Calculated properties

According to r²SCAN+rVV10, cubic ScPt(111) deposited on rhombohedral Al2O3(0001) has a shortest film–substrate distance of 2.30 Å and an interfacial dipole shift of -0.09 eV. At the r²SCAN+rVV10 level, fcc Al(111) deposited on hexagonal BN(0001) shows a shortest film–substrate distance of 3.68 Å and an interfacial dipole shift of 0.46 eV. At the r²SCAN+rVV10 level, rhombohedral LaCuO3(01-12) deposited on hexagonal MoSe2(0001) shows a shortest film–substrate distance of 1.71 Å and an interfacial dipole shift of 1.90 eV. According to r²SCAN+rVV10, P63/mmc Ti(0001) on Cmcm AgCuS(001) has a shortest film–substrate distance of 2.35 Å and an interfacial dipole shift of -0.12 eV. According to r²SCAN+rVV10, Im-3m Mo(110) on F-43m BAs(110) has a shortest film–substrate distance of 2.18 Å and an interfacial dipole shift of -0.22 eV. According to r²SCAN+rVV10, Fm-3m PtIn2(110) on F-43m BeSe(110) has a shortest film–substrate distance of 2.46 Å and an interfacial dipole shift of 0.11 eV. At the r²SCAN+rVV10 level, NaTl-type LiGa(111) deposited on monoclinic AlGa3N4(010) [wurtzite (11-20)] shows a shortest film–substrate distance of 1.84 Å and an interfacial dipole shift of -1.69 eV. According to r²SCAN+rVV10, cubic NdSe(100) deposited on SnSe(010) (Cmcm) has a shortest film–substrate distance of 3.14 Å and an interfacial dipole shift of -0.98 eV.